Calculations on 34.2Al<sub>2</sub>O<sub>3</sub>·33.6SiO<sub>2</sub>·32.2ZrO<sub>2</sub> glass with r2SCAN with HSE06's shift (remark: a learned potential made the glass) yield a calculated Tauc band gap of 5.50 eV and a n at 633 nm of 1.766.
Calculations on 66SnO<sub>2</sub>·25MgO·9SiO<sub>2</sub> glass with r2SCAN with HSE06's shift (remark: a learned potential made the glass) yield a calculated Tauc band gap of 2.85 eV and a n at 633 nm of 1.940.
Calculations on 61.7Al<sub>2</sub>O<sub>3</sub>·26.1SiO<sub>2</sub>·12.2B<sub>2</sub>O<sub>3</sub> glass with r2SCAN with HSE06's shift (remark: a learned potential made the glass) yield a calculated Tauc band gap of 6.12 eV and a n at 633 nm of 1.616.
Calculations on Al<sub>0.44</sub>Y<sub>0.23</sub>Hf<sub>0.19</sub>Si<sub>0.14</sub>O<sub>1.473</sub>N<sub>0.128</sub> glass with r2SCAN with HSE06's shift (remark: a learned potential made the glass) yield a calculated Tauc band gap of 5.00 eV and a n at 633 nm of 1.857.
Calculations on Si<sub>0.55</sub>Ca<sub>0.45</sub>O<sub>0.547</sub>N<sub>0.669</sub> glass with r2SCAN with HSE06's shift (remark: a learned potential made the glass) yield a calculated Tauc band gap of 4.37 eV and a n at 633 nm of 1.891.
With r2SCAN with HSE06's shift, we obtain for amorphous Si66B34 oxynitride with 60% N (remark: a learned potential made the glass) a calculated Tauc band gap of 4.74 eV and a n at 633 nm of 1.785.
Calculations on Ga<sub>15</sub>Ge<sub>50</sub>Te<sub>27</sub>Se<sub>8</sub> glass with r2SCAN with HSE06's shift (remark: a learned potential made the glass; this method failed a lab check: Tauc gap, between like materials) yield a calculated Tauc band gap of 0.530 eV.
Calculations on 64.1HfO<sub>2</sub>·25.4ZrO<sub>2</sub>·10.5La<sub>2</sub>O<sub>3</sub> glass with r2SCAN with HSE06's shift (remark: a learned potential made the glass) yield a calculated Tauc band gap of 5.38 eV and a n at 633 nm of 2.086.
Calculations on 86.4SiO<sub>2</sub>·13.6Na<sub>2</sub>O glass with r2SCAN with HSE06's shift (remark: a learned potential made the glass) yield a calculated Tauc band gap of 6.44 eV and a n at 633 nm of 1.492.
With r2SCAN with HSE06's shift, we obtain for amorphous Al43Hf29Zr28 oxynitride with 8% N (remark: a learned potential made the glass) a calculated Tauc band gap of 4.49 eV and a n at 633 nm of 2.035.
With r2SCAN with HSE06's shift, we obtain for amorphous La89Hf11 oxide (remark: a learned potential made the glass) a calculated Tauc band gap of 4.93 eV and a n at 633 nm of 2.085.
With r2SCAN with HSE06's shift, we obtain for Ge<sub>36</sub>Sb<sub>16</sub>Te<sub>31</sub>Se<sub>17</sub> glass (remark: a learned potential made the glass; this method failed a lab check: Tauc gap, between like materials) a calculated Tauc band gap of 0.499 eV.
With r2SCAN with HSE06's shift, we obtain for 20.7Al<sub>2</sub>O<sub>3</sub>·33.3BaO·33.3SiO<sub>2</sub>·12.7B<sub>2</sub>O<sub>3</sub> glass (remark: a learned potential made the glass) a calculated Tauc band gap of 6.11 eV and a n at 633 nm of 1.605.
Calculations on 66.7SiO<sub>2</sub>·21.3Y<sub>2</sub>O<sub>3</sub>·12Al<sub>2</sub>O<sub>3</sub> glass with r2SCAN with HSE06's shift (remark: a learned potential made the glass) yield a calculated Tauc band gap of 6.40 eV and a n at 633 nm of 1.692.
Calculations on As<sub>18</sub>Sb<sub>31</sub>Se<sub>10</sub>S<sub>41</sub> glass with r2SCAN with HSE06's shift (remark: a learned potential made the glass; this method failed a lab check: Tauc gap, between like materials) yield a calculated Tauc band gap of 1.45 eV.
Calculations on 66.7SiO<sub>2</sub>·18.7P<sub>2</sub>O<sub>5</sub>·14.7Al<sub>2</sub>O<sub>3</sub> glass with r2SCAN with HSE06's shift (remark: a learned potential made the glass) yield a calculated Tauc band gap of 7.29 eV and a n at 633 nm of 1.472.